crystal; system; method; remark; infrared intensity (per cell, summed over both in-plane directions) [km/mol]
hydroxylated (101) face of α-cristobalite SiO₂ with 4.9 OH nm⁻² present as single silanols; "band of the Si-O stretch of OH bonded to Si (mixed with the motion of the slab's own bonds; one mode per cell) at the reacting site after the step O-Hf(OMe)3* + H2S → O-Hf(OMe)2(SH)* + MeOH (earlier: Hf(OMe)4 monomer binds at O-H and loses OMe as MeOH), supercell cross-section 1.6 nm²"; PBEsol; "not checked against measurements; the product may have lower forms; rough, from few k-points"; 22